Calculations on CoPd [R-3m, rhombohedral] (pressure: 1.5 GPa) with SevenNet-0 (machine-learned potential) yield a cell volume per atom of 13.3 Å3/atom.